Calculated properties

compound	case	method	remark	result
gaseous BHCl2	-	PBE0-D3(BJ)	-	dipole moment 0.47 D; HOMO energy -9.27 eV; calculated HOMO-LUMO gap 7.47 eV; zero-point energy 39.0 kJ/mol; standard entropy at 298 K 268 J/(mol K)
an isolated pair of neutral N and Ru atoms	lowest electronic state found, positive if the Ru end is positive	scalar-relativistic r2SCAN	-	dipole moment (0.45 Å apart) 0.73 D; dipole moment (0.5 Å apart) 0.23 D; dipole moment (0.6 Å apart) -4.81 D; dipole moment (0.7 Å apart) -3.73 D; dipole moment (0.8 Å apart) -3.21 D; dipole moment (0.9 Å apart) -2.69 D
gaseous Zr2(C8H13O3)2(OiPr)6 (C8H13O3 has SMILES CC([O-])=CC(=O)OC(C)(C)C)	from the crystal with space group P-1, 2 formula units per primitive cell	rev-vdW-DF2	-	dipole moment 0.00 D; lowest harmonic wavenumber 10 cm-1; mean Zr-O bond length 2.108 Å; mean bridged Zr-Zr distance 3.498 Å
gaseous ZrEt	name: ethylzirconium	ωB97M-V without VV10//ωB97X-D3(BJ)	a ground state's spin is unsure	dipole moment 0.17 D
gaseous ScI2	-	PBE0-D3(BJ)	-	dipole moment 2.24 D; HOMO energy -5.70 eV; calculated HOMO-LUMO gap 2.96 eV; zero-point energy 3.0 kJ/mol; standard entropy at 298 K 336 J/(mol K); harmonic wavenumber of the strongest infrared band 328 cm-1
gaseous SeMe(NCO)	name: (isocyanato)(methyl)selenium	ωB97M-V without VV10//ωB97X-D3(BJ)	-	dipole moment 3.18 D
gaseous Sb(OMe)	name: methoxoantimony	ωB97M-V without VV10//ωB97X-D3(BJ)	-	dipole moment 1.18 D
single gas-phase pair of neutral Li and Se atoms	lowest electronic state located, positive if the negative end points away from Se	scalar-relativistic r2SCAN	-	dipole moment (0.35 Å apart) 3.87 D; dipole moment (0.4 Å apart) 3.93 D; dipole moment (0.45 Å apart) 3.45 D; dipole moment (0.5 Å apart) 2.68 D; dipole moment (0.6 Å apart) 1.82 D; dipole moment (0.7 Å apart) 1.50 D
gaseous SF3Cl	name: chlorotrifluorosulfur	ωB97M-V without VV10//ωB97X-D3(BJ)	-	dipole moment 0.73 D
single gas-phase pair of neutral V and Sb atoms	lowest electronic state located, positive if the negative end points away from Sb	scalar-relativistic r2SCAN	-	dipole moment (0.6 Å apart) -3.70 D; dipole moment (0.7 Å apart) -2.93 D; dipole moment (0.8 Å apart) -3.17 D; dipole moment (0.9 Å apart) -4.42 D; dipole moment (1 Å apart) -5.15 D; dipole moment (1.1 Å apart) -4.39 D
gaseous BCl2N(CH3)2	-	ωB97X-D3(BJ)	-	dipole moment 3.23 D
gaseous Al(OSi(OSiH3)3)(CH3CH(CH3)O)(CH3)	-	ωB97X-D3(BJ)	-	dipole moment 3.42 D